Computed values

Interstitial Cu in PbZrO3 in Pbam was studied in HSE06 (remark: a lower state may be missing; the carriers may be the host's own; a further charge may be stable; this method missed its lab check), where its highest stable defect charge state equals 3 e and its lowest stable charge state equals -1 e.